DyNiSb2(101) surface [P4/nmm], Sb-terminated, with NiSb beneath by r2SCAN → outward relaxation of surface Sb atoms relative to the slab center 0.17 Å
Y5BiTe5 [C2/m], (010) surface, ending in Y5BiTe5 over Y5BiTe5 by r2SCAN+rVV10 → outward relaxation of surface Y atoms relative to the slab center -0.22 Å, outward relaxation of surface Bi atoms relative to the slab center 0.30 Å
DyAgPb [P63mc], (10-10) surface, ending in half a plane of Dy over AgPb by r2SCAN → outward relaxation of surface Dy atoms relative to the slab center -0.59 Å
LaMoO4(100) surface [Cmcm], LaMoO4-terminated, with LaMoO4 beneath by r2SCAN+U → outward relaxation of surface Mo atoms relative to the slab center -0.28 Å, outward relaxation of surface La atoms relative to the slab center -0.15 Å
L12 Pt3Sn [Pm-3m], (111) surface, ending in Pt3Sn over Pt3Sn by r2SCAN → outward relaxation of surface Pt atoms relative to the slab center -0.06 Å, outward relaxation of surface Sn atoms relative to the slab center 0.18 Å
VMnNiPt(111) surface [Pmmm], VMnNiPt-terminated, with VMnNiPt beneath by r2SCAN → outward relaxation of surface Mn atoms relative to the slab center 0.05 Å, outward relaxation of surface Ni atoms relative to the slab center -0.09 Å, outward relaxation of surface Pt atoms relative to the slab center -0.02 Å, outward relaxation of surface V atoms relative to the slab center -0.02 Å
LaBO3 [Pnma], (001) surface, ending in O over La by r2SCAN → outward relaxation of surface O atoms relative to the slab center 0.06 Å
barium disilicide (BaSi2) [P6/mmm], (10-10) slab, terminated by half a layer of Ba, with Si beneath by r2SCAN → outward relaxation of surface Ba atoms relative to the slab center -0.04 Å
α-zirconium sulfate(100) surface, terminated by O (out of 3 O), with O, O, half a layer of S, 2 O (out of 3 O) and S beneath by r2SCAN → outward relaxation of surface O atoms relative to the slab center 0.26 Å
FLiBe (Li2BeF4) [R-3], (10-11) slab, Be-terminated, with Li beneath by r2SCAN → outward relaxation of surface Be atoms relative to the slab center -1.51 Å
platinum monoboride (PtB) [R-3m], (0001) slab, Pt-terminated, with B beneath by r2SCAN → outward relaxation of surface Pt atoms relative to the slab center -0.08 Å
rhombohedral sodium azide(11-20) surface, NaN3-terminated, with NaN3 beneath by r2SCAN → outward relaxation of surface N atoms relative to the slab center -0.05 Å, outward relaxation of surface Na atoms relative to the slab center -0.20 Å
ordered Ba0.25Sr0.75O(110) surface [Pm-3m], terminated by half a layer of Sr2O2, with BaSrO2 beneath by r2SCAN → outward relaxation of surface Sr atoms relative to the slab center -0.31 Å, outward relaxation of surface O atoms relative to the slab center -0.29 Å
Na2ZnV2O7 [P-421m], (001) surface, ending in 2 Na over 2 O by r2SCAN → outward relaxation of surface Na atoms relative to the slab center -0.55 Å
beta-cesium tin iodide(001) surface, terminated by half a layer of SnI2, with CsI beneath by r2SCAN+rVV10 → outward relaxation of surface Sn atoms relative to the slab center -0.11 Å
ordered ScMg0.5Zn1.5(0001) surface [P-3m1], terminated by half a layer of Mg, with Zn beneath by r2SCAN → outward relaxation of surface Mg atoms relative to the slab center -0.09 Å
Mg3Au(0001) surface [P-3c1], terminated by 3 Mg, with Mg beneath by r2SCAN → outward relaxation of surface Mg atoms relative to the slab center -0.06 Å
YbZnIn(10-10) surface [P6_3/mmc], ZnIn-terminated, with 2 Yb beneath by r2SCAN → outward relaxation of surface Zn atoms relative to the slab center 0.03 Å, outward relaxation of surface In atoms relative to the slab center 0.18 Å
enargite-type Cu3SbS4(010) surface, CuSbS-terminated, with S beneath by r2SCAN → outward relaxation of surface S atoms relative to the slab center -0.19 Å, outward relaxation of surface Sb atoms relative to the slab center 0.29 Å, outward relaxation of surface Cu atoms relative to the slab center -0.63 Å
Sc3Ge7(110) surface [Cmmm], terminated by half a layer of Ge, with Ge and Sc beneath by r2SCAN → outward relaxation of surface Ge atoms relative to the slab center 0.16 Å
Y3PTe2(10-1) surface [C2/m], Y-terminated, with YPTe2 beneath by r2SCAN+rVV10 → outward relaxation of surface Y atoms relative to the slab center -0.35 Å
LaAu(110) surface [Cmcm], Au-terminated, with La beneath by r2SCAN → outward relaxation of surface Au atoms relative to the slab center -0.28 Å
tin(II) oxalate (SnC2O4) [C2/c], (20-3) slab, O-terminated, with C beneath by r2SCAN+rVV10 → outward relaxation of surface O atoms relative to the slab center -0.52 Å
cubic perovskite cesium cadmium fluoride(210) surface [Pm-3m], terminated by half a layer of CsF, with CdF2 beneath by r2SCAN → outward relaxation of surface Cs atoms relative to the slab center -0.11 Å, outward relaxation of surface F atoms relative to the slab center -0.06 Å